Compound & Symmetry & Case & Functional & Remark & Result \\
\hline
binding of the H₂PO₄⁻ anion to [Ni(H₂O)₆]²⁺ yielding [Ni(H₂PO₄)(H₂O)₅]⁺ + H₂O in water & - & ligand, in any protonation state: phosphate & r²SCAN-D4/SMD//B3LYP-D4 with no outer waters & the same calculation in ωB97M-V/SMD missed its lab check; the method's mean absolute error on like measurements is 8.8 log units & log10 of the binding constant at 25 °C 6.7 \\
the reaction Ti(CH3CH(CH3)O)2* → Ti(CH3CH(CH3)O)(CH3C(CH3)O)* + H* on Si-terminated C54-TiSi2(111) & - & - & rev-vdW-DF2 & this method puts whole depositions too far uphill & reaction energy (each species adsorbed separately) 0.36 eV \\
α-Al2O3 & R-3c & vacancy of Al next to interstitial H, charge 0, spin 1, about C1 symmetry, nucleus: O with 4 Al at 1.87 to 2.01 Å, 2.5 Å from the atom with the most spin & HSE06 & the ground state is unsure; the sign means little, as η is near 1 & quadrupole coupling eQVzz/h of ¹⁷O -1.04 MHz; field-gradient asymmetry η 0.90 \\
T-phase (P4mm) KNbO₃ (001) layer between two grounded Ag (001) contacts & - & 16 cation planes thick, ending in NbO2 below and KO above, fcc Ag strained to fit the film, abrupt single-domain model, polarized toward the top interface & TASK on r²SCAN+rVV10 geometries & not checked against measurements; sensitive to the k-mesh; carriers spilled into the film in r2SCAN+rVV10, so barriers and fields reflect a pinned band edge, not the interface & out-of-plane electric field in the film (negative if it opposes the polarization) 4.5 MV/cm \\
gaseous pyrazine⁺ & - & doublet, cation of: pyrazine & ωB97X-D3(BJ) & - & zero-point energy 2.028 eV \\
aluminum at the Σ5 (210)[001] symmetric tilt grain boundary in fcc copper & - & 0.86 nm² per solute atom & r2SCAN & not checked against measurements & free-surface segregation energy from a substitutional site in bulk Cu (negative if bound) (solute left where the cleavage finds it) -0.02 eV \\
otherwise H-passivated Si(001)-(2×1) surface & - & band of the symmetric B-H stretch of BH2 bonded to Ge and Si (one mode per cell) at the reacting site after the step BH3(g) → BH2* + H* (at the two atoms of one dimer (bare Si and bare Ge)), A_cell = 2.4 nm² & r²SCAN+rVV10 & not checked against measurements; this method's intensities are noisy on Si and Ge, and weak ones by twofold or more; the product may have lower forms & infrared intensity (per cell, field normal to the surface) 18 km/mol \\
P substituting for Sc at the coincidence interface of Al3Sc(111) with Ti-terminated TiN(111) & - & one solute atom per 0.87 nm², matched at 1:4 surface cells, rotated by 0°, TiN strained by -3.4% and -3.4% & r2SCAN & this method missed its lab check; an idealized interface, with no sites tried inside the TiN; the conductor would break within itself first & Rice-Wang change in the work of separation per solute atom (negative if embrittling) (solute on the Al3Sc fracture surface) 0.85 eV; change in the work of separation per area (solute on the Al3Sc fracture surface) 0.16 J/m² \\
gas-phase reaction Se(iBu)Cl → SeCl + iBu & - & - & a collision-limit estimate on CCSD(T)//PBE0-D3(BJ) & not checked against measurements & log10 of an upper bound on the high-pressure rate constant in s⁻¹ (200 °C) -10.3; log10 of an upper bound on the high-pressure rate constant in s⁻¹ (300 °C) -5.2; log10 of an upper bound on the high-pressure rate constant in s⁻¹ (400 °C) -1.6 \\
c-BN & - & Hᵢ–Hᵢ center, global-minimum configuration found for each charge state & HSE06 & not checked against measurements & lowest principal value of the elastic dipole (positive if it expands the crystal) (charge 0) 12.7 eV; middle principal value of the elastic dipole (positive if it expands the crystal) (charge 0) 12.7 eV; highest principal value of the elastic dipole (positive if it expands the crystal) (charge 0) 31.3 eV \\
polar orthorhombic (Pca21) HfO2 with In on 3.12% of the cation sites and Nb on 3.12% of the cation sites & - & stress-free, one quasi-random Hf30InNbO64 cell, uniform polarization reversal with the polar and spacer layers swapping roles & r2SCAN & the same calculation in r2SCAN+rVV10 missed its lab check; real films switch at far lower fields & intrinsic coercive field from the path's steepest slope (forward) 19.1 MV/cm; intrinsic coercive field from the path's steepest slope (backward) 17.9 MV/cm \\
F interstitial in a stack of amorphous HfO₂ between two TiN(001) electrodes with 5.2 more O per nm² & - & 2.3 Å deep in the electrode from interface 1, areal density 8.6×10¹³ cm⁻² & r2SCAN & one site in one model; the defect moves or rebonds away from this site; only metastable here & length of the F atom's shortest bond, to Ti 2.17 Å; Bader charge of the F atom -0.88 e \\
low-density a-InGaZnO₄ (ρ = 5.24 g/cm³) & - & O atom (of a hydroxyl; neighbours Ga at 2.09 Å (which has 5 O), Ga at 2.10 Å (5 O), Zn at 2.15 Å (4 O); H at 0.968 Å; 0.97 Å from the defect) at interstitial H (charge +1; as a hydroxyl; nearest metals Ga at 2.4 Å, Ga at 2.5 Å, Ga at 2.5 Å, Ga at 2.6 Å and Zn at 2.8 Å) & r2SCAN & such values missed their lab check; a learned potential made the glass & quadrupole coupling C_Q of ¹⁷O -5.98 MHz; field-gradient asymmetry η 0.66 \\
a bilayer of α-In2Se3-type Ga2S3 (fourfold side down) on α-In2Se3-type Ga2S3 (fourfold side up) sliding from AcBbA BcCaB to AcBbA CaAbC stacking & - & sites lettered from the bottom, anions in capitals & HSE06-D3(BJ) on r²SCAN+rVV10 geometries & not checked against measurements & change in the electrostatic potential step (vacuum above minus below) 4.4 mV; switchable 2D polarization (half the magnitude of the change in the vertical dipole per area) 0.019 pC/m \\
amorphous SiO2 with 4.1 OH per nm² & - & reaction O-H* + Hf(OiPr)4 → O-Hf(OiPr)3* + iPrOH (Hf(OiPr)4 = tetraisopropoxohafnium) at a full inhibitor layer of acetic acid (bound by AcOH + OH* → C2H3O2* + H2O; 3.4 per nm²), less one molecule per cell,, 1.45 nm² cell & optB88-vdW//r²SCAN+rVV10 & not checked against measurements; an unconfirmed saddle; one patch of a glass that a learned potential made; the slab has a lower form & transition-state energy (relative to the separated reactants) -1.39 eV; activation barrier (from the adsorbed state) 0.59 eV; shift of the transition-state energy by the inhibitor (inhibited less uninhibited surface, each at its best site) 0.21 eV \\
B2 MgAg & - & - & PBEsol & not checked against measurements & electron-phonon coupling constant λ 0.230; transport electron-phonon coupling constant λ_tr 0.243; logarithmic average phonon energy ω_log 12.2 meV \\
gaseous SiPhF3 & - & name: trifluoro(phenyl)silane & ωB97M-V without VV10//ωB97X-D3(BJ) & - & dipole moment 3.16 D \\
In-Ga-Zn oxide (amorphous, 1:3:2 metal atomic ratio) & - & O atom (bonded to 1 In, 1 Ga and 1 Zn at 1.81 to 2.09 Å), sample 7, generated by quenching, no defect introduced & r²SCAN with semicore states & such values missed their lab check; a learned potential made the glass & quadrupole coupling C_Q of ¹⁷O 5.11 MHz \\
[Cu(C₃H₂O₄)(H₂O)₃] species in an aqueous medium & - & square pyramidal, doublet, ligand bound by 2 carboxyl O; ligand, in any protonation state: malonate & B3LYP-D4/C-PCM with no outer waters & - & O-H bond length of the most positive H 0.972 Å; zero-point energy 336.3 kJ/mol; coordination number of Cu 5 \\
gas-phase ion-pair formation e⁻ + PMe → P⁻ + CH3⁺ + e⁻ & - & - & PBE0-D3(BJ)//ωB97X-D3(BJ) & not checked against measurements & thermochemical threshold energy at 0 K 12.04 eV \\
In-Ga-Zn oxide (amorphous, 1:3:6 metal atomic ratio) & - & O atom (bonded to 1 In and 2 Zn; 3.24 Å from the defect) at an O vacancy holding one H (charge +1; as H on metal; the missing O was bonded to 1 Ga and 2 Zn; nearest metals Ga at 1.8 Å, Zn at 1.9 Å, Zn at 2.3 Å, Zn at 2.6 Å and Ga at 3.3 Å) & r2SCAN & such values missed their lab check; a learned potential made the glass & quadrupole coupling C_Q of ¹⁷O 4.06 MHz; field-gradient asymmetry η 0.37 \\
gaseous NiF(dmamp) & - & name: (1-dimethylamino-2-methyl-2-propoxo)fluoronickel & r²SCAN-D4//ωB97X-D3(BJ) & not checked against measurements; the double hybrid and the other functionals disagree & vertical electron affinity 0.48 eV \\
reaction Ru(acac)2(CO)* → Ru(acac)(CO)* + acac* on Ru(10-11) & - & acac: acetylacetonate & RPBE//rev-vdW-DF2 & this method puts whole depositions too far uphill & reaction energy (each species adsorbed separately) -0.76 eV \\
AlCl₃ on the GaN(0001) surface with three Cl atoms per four top-layer Ga & - & molecularly adsorbed at 0.95 per nm² & HSE06-D3//r²SCAN+rVV10 & not checked against measurements; the slab has an unscreened polarization field; counts from the monomer, though the vapour can be largely dimers & adsorption energy (negative if bound) -0.70 eV \\
PtSi & #62 & isolated [010] wire in vacuum, 0.57 nm in diameter,, wire stoichiometry Pt₃Si₃, 6 atoms in the 1D unit cell, temperature 300 K, axial current flow & RPBE on rescaled r²SCAN geometries & not checked against measurements; run without spin, though it may be magnetic & ballistic conductance 2.98 G₀; ballistic conductance per cross-sectional area 0.900 ×10¹⁵ S/m²; ratio to the bulk's ballistic conductance per area 2.12; ratio to the bulk's conductivity (at the same constant relaxation time) 1.64 \\
Si dangling bond (backed by two Ge and one O) with B in place of the Si near the interface of HfO2/SiO2 on Si0.75Ge0.25(001) strained to Si & - & 0.4 Å deep in Si₀.₇₅Ge₀.₂₅ from interface 4, the bottom (001) face of Si₀.₇₅Ge₀.₂₅ in contact with SiO₂ & HSE06 & one site in one model; shallow levels aren't counted & stable charge across the gap of Si0.75Ge0.25 0.00 e \\
layered hexagonal (held flat) Al0.75Sc0.25N with La on 16.7% of the cation sites & - & stress-free, one quasi-random Al28Sc12La8N48 cell & HSE06 on r²SCAN+rVV10 geometries & this method missed its lab check & calculated band gap (counting any defect levels) 2.3 eV \\
single gas-phase pair of neutral Zn and Ga atoms & - & lowest-energy state found, separate α and β spatial orbitals & scalar-relativistic r²SCAN & - & expectation value of S² (2 Å apart) 0.76; expectation value of S² (2.2 Å apart) 0.76; expectation value of S² (2.4 Å apart) 0.76 \\
amorphous In-Ga-Zn oxide (In:Ga:Zn = 1:1:2) & - & O atom (bonded to 1 In, 1 Ga and 2 Zn; 3.81 Å from the defect) at an O vacancy holding one H (charge +1; as H on metal; the missing O was bonded to 1 In and 3 Zn; nearest metals Zn at 1.8 Å, In at 2.1 Å, Zn at 2.3 Å, Zn at 2.5 Å and Zn at 3.6 Å) & r2SCAN & such values missed their lab check; a learned potential made the glass; the sign means little, as η is near 1 & quadrupole coupling C_Q of ¹⁷O 2.05 MHz; field-gradient asymmetry η 0.94 \\
gaseous MoF5 & - & name: molybdenum pentafluoride & ωB97M-V//ωB97X-D3(BJ) & - & Mo 4d share of the orbital emptied by vertical ionization 62 %; F 2p share of the orbital emptied by vertical ionization 32 %; share of the orbital emptied by vertical ionization that lies outside the free atoms' occupied shells 6 %; root-mean-square radius of the orbital emptied by vertical ionization 1.3 Å \\
cubic BAs & #216 & Si_B center, +1 charge state, 1 × 10²⁰ defects per cm³, excluding phonon scattering by free carriers & PBEsol (partly with r²SCAN force constants) + T-matrix and Boltzmann transport & the same calculation in r2SCAN missed its lab check on dopants that give free carriers & lattice thermal conductivity at 300 K (free paths limited by boundaries to 20 nm) 20.6 W/(m K); lattice thermal conductivity at 300 K (free paths limited by boundaries to 100 nm) 65.8 W/(m K); lattice thermal conductivity at 300 K (free paths limited by boundaries to 1000 nm) 171 W/(m K) \\
1T-PtSe₂ monolayer, free-standing, with one top-side Se point vacancy and one Mn atom & - & - & r²SCAN+rVV10 & this method missed its lab check & binding energy (at its deepest site, against the free atom, positive if bound) 4.28 eV; energy relative to bulk Mn (at its deepest site) -0.82 eV; energy relative to an adatom on the pristine sheet (at its deepest site) -2.21 eV \\